DFT results

* WNbMo2 [P2/m], on the lattice of TaNbMo2: r²SCAN density of states N(E) averaged over approximately E_F ± 0.2 eV 0.420 states/eV per atom, mean Fermi speed 7.712 10⁵ m/s
* Al3InP4 [P-43m], -0.5% biaxial strain in the (001) plane: GLLB-SC average electron effective mass 0.37 m_e